Simulation summary

cubic scandia in Ia-3, In-on-Sc substitution, on the 8a site with 6 O neighbours at a mean 2.12 Å by r²SCAN → Bader charge of the In atom (defect charge 0) 1.98 e, Bader charge of the In atom (defect charge -2) 0.84 e
InF3 surface with (01-12) orientation, top In atom (originally bonded to 6 F) carrying 2 CH3 (the surface has 2 F fewer), 1.17 nm² cell by r2SCAN+rVV10 (remark: a state may be metastable) → Bader charge of the In atom 1.84 e, total Bader charge of the ligands -0.55 e, outward displacement of the In atom 0.38 Å, length of the In atom's shortest bond to the surface 2.10 Å, number of the In atom's remaining bonds to the surface 4
zinc blende GeSi in F-43m, In-on-Si substitution by r²SCAN → Bader charge of the In atom (defect charge 0) 0.41 e, Bader charge of the In atom (defect charge -1) 0.40 e
clean In2O3(111), bixbyite (D5_3) structure, top In atom (originally bonded to 5 O) carrying 2 hfac (the surface has 2 H on its O atoms), 1.78 nm² cell by r2SCAN+rVV10 (remark: a state may be metastable) → Bader charge of the In atom 2.00 e, total Bader charge of the ligands -1.63 e, outward displacement of the In atom 0.29 Å, length of the In atom's shortest bond to the surface 2.07 Å, number of the In atom's remaining bonds to the surface 5
tetragonal BaTiO3 in P4mm, In on Ba's site by r²SCAN (remark: the perfect host is probably unstable at 0 K) → Bader charge of the In atom (defect charge +1) 1.94 e, Bader charge of the In atom (defect charge 0) 1.40 e, Bader charge of the In atom (defect charge -1) 0.84 e
LiNbO3-type lithium tantalate, In-on-Li substitution by r²SCAN → Bader charge of the In atom (defect charge +2) 2.00 e, Bader charge of the In atom (defect charge 0) 0.95 e
2H-tungsten diselenide, In-on-W substitution by r2SCAN+rVV10 → Bader charge of the In atom (defect charge 0) 1.18 e, Bader charge of the In atom (defect charge -2) 1.21 e
HZO (HfZrO4) in P-1, In-on-Zr substitution, an ordered alloy by r²SCAN → Bader charge of the In atom (defect charge +1) 2.04 e, Bader charge of the In atom (defect charge -1) 2.03 e